r²SCAN run on KLiMnO₂ (C2/m) finished: lowest magnon propagation speed = 0.87 km s⁻¹
HSE06 + SOC run on perovskite strontium tantalum oxynitride finished: a-axis Seebeck coefficient α_a (undoped, T = 900 K) = -821 uV/K, c-axis Seebeck coefficient α_c (undoped, T = 900 K) = 192 uV/K
r²SCAN run on Hf₃Zr₃CrBi₂ (P-62m) finished: paramagnetic Curie–Weiss temperature = 324 K
r2SCAN + SOC run on FeNiPd₄ (Cmmm) finished: magnetocrystalline anisotropy coefficient = 0.0097 MJ/m³, MAE = 0.0025 meV per magnetic atom
r2SCAN + SOC run on MnFeZn₂ (I4/mmm) finished: orbital moment per Mn atom (M ∥ c) = 0.011 μ_B, orbital moment per Fe atom (M ∥ c) = 0.053 μ_B, orbital moment per Zn atom (M ∥ c) = -0.002 μ_B, orbital moment μ_L of Mn for spins parallel to the a axis = 0.007 μ_B, orbital moment μ_L of Fe for spins parallel to the a axis = 0.054 μ_B, orbital moment μ_L of Zn for spins parallel to the a axis = -0.003 μ_B
r2SCAN+rVV10 run on Ba6IrS2I3 (C2/m) finished: first-neighbor distance r(Ba–Ir) = 3.03 angstrom, first-neighbor distance r(Ba–S) = 3.17 angstrom, first-neighbor distance r(Ba–I) = 3.61 angstrom
r2SCAN + SOC run on YV2Fe5Co5 (Imm2) finished: magnetocrystalline anisotropy coefficient = 0.088 MJ/m³, MAE = 0.0077 meV per magnetic atom
r2SCAN + SOC run on MnFe (P4/nmm) finished: orbital moment per Mn atom (M ∥ c) = 0.003 μ_B, orbital moment per Fe atom (M ∥ c) = 0.047 μ_B, orbital moment μ_L of Mn for spins parallel to the a axis = 0.005 μ_B, orbital moment μ_L of Fe for spins parallel to the a axis = 0.046 μ_B
r2SCAN+rVV10 shifted to the HSE06 gap run on RbCeCdSe₃ (Cmcm) finished: n(0) = 2.12, electronic dielectric constant = 4.52, RI at 589 nm = 2.19, long-wavelength refractive-index anisotropy = 0.093, birefringence (λ = 589 nm) = 0.107, Abbe number = 22
a dielectric-dependent hybrid + SOC run on junction between LaAlₓLu₁₋ₓO₃ (x = 0.25) and BaₓPb₁₋ₓHfO₃ (x = 0.5) (substrate: LaInO₃(001)) (remark: the hole barrier from the first layer into the second missed its lab check) finished: valence band offset ΔE_v (positive if lower in the second layer) = -0.233 eV
r2SCAN+rVV10 run on HgIn₄P₄S (R3m) finished: principal EFG component V_zz at the Hg site = -23.2 ×10²¹ V/m², EFG asymmetry parameter η at the Hg site = 0.00, Hg quadrupolar coupling magnitude = 218 MHz, highest NQR transition frequency for Hg = 109 MHz
r2SCAN+rVV10 run on B2S2O9 (C2) finished: rms displacement of B along the a axis at 298 K = 0.073 angstrom, √⟨u_b²⟩ of B at 298 K = 0.074 angstrom, B c-axis RMS displacement at 298 K = 0.092 angstrom, rms displacement of S along the a axis at 298 K = 0.066 angstrom, √⟨u_b²⟩ of S at 298 K = 0.069 angstrom, S c-axis RMS displacement at 298 K = 0.085 angstrom
r²SCAN run on MgPt₄CuAl₂ (R-3m) finished: Cu quadrupolar coupling magnitude = 0.282 MHz, highest NQR transition frequency for Cu = 0.141 MHz
HSE06 + SOC run on cubic ruthenium ditelluride finished: Seebeck coefficient at zero doping and 600 K with 1/τ(E) ∝ DOS(E) = -573 uV/K, Seebeck coefficient at zero doping and 900 K with 1/τ(E) ∝ DOS(E) = -368 uV/K
r²SCAN run on CrFeRuSi (F-43m) finished: antiferromagnetic transition temperature = 67 K, mean-field ordering temperature = 91 K, paramagnetic Curie–Weiss temperature = -416 K, magnon bandwidth = 198 meV, maximum spin-wave velocity = 34 km s⁻¹, lowest magnon propagation speed = 24 km s⁻¹
r2SCAN + SOC run on Hg₂TiV₂S₆ (C2/m) finished: orbital moment per V atom for M ∥ [1 0 −0.72] = -0.023 μ_B
r²SCAN run on UNiSi (Pnma) finished: worst-axis ρ_0λ = 57.8 ×10⁻¹⁶ Ω m²
r²SCAN run on La₂Ni₄IrSn₃ (P-4m2) finished: EFG asymmetry parameter η at the La site = 0.12, principal EFG component V_zz at the Ir site = 2.90 ×10²¹ V/m², EFG asymmetry parameter η at the Ir site = 0.00
r²SCAN run on La₂Ir₂Sn (Immm) finished: Ir quadrupolar coupling magnitude = 500 MHz, highest NQR transition frequency for Ir = 270 MHz
r²SCAN run on β-gallium(III) oxide, Ge–vacancy defect pair (Ge(Ga)–V(O)) (remark: Ge_Ga–v_O(+3) is lower with its parts further apart) finished: (+3/+1) level relative to the valence band maximum = 1.18 eV
r2SCAN + SOC run on K2CuVSe4 (Fddd) (remark: The undoped crystal's own electrons and holes change the coefficient by 10 μV/K or more up to 10¹⁸ per cm³ at 900 K, and the second set's often at heavier doping and lower temperature too. Those values hang on the gap, and on giving electrons and holes the same relaxation time. r2SCAN usually makes a gap too narrow) finished: intrinsic Seebeck coefficient along the b axis at 600 K = 6 uV/K, intrinsic Seebeck coefficient along the b axis at 900 K = 8 uV/K
r2SCAN + SOC run on Zr₂Ta₃Fe (R-3m) finished: orbital moment per Zr atom (M ∥ c) = -0.022 μ_B, orbital moment per Fe atom (M ∥ c) = 0.027 μ_B, orbital moment μ_L of Zr for spins parallel to the a axis = -0.017 μ_B
r²SCAN run on Rb₂KIrF₆ (C2/m) finished: principal EFG component V_zz at the Ir site = 0.64 ×10²¹ V/m², EFG asymmetry parameter η at the Ir site = 0.38, Ir quadrupolar coupling magnitude = 12.7 MHz, highest NQR transition frequency for Ir = 6.48 MHz
r2SCAN+rVV10 run on K₂Er₂NpSe₆ (C2/m) (remark: 4f levels left out) finished: spin-orbit-corrected formation energy per atom = -1.912 eV atom⁻¹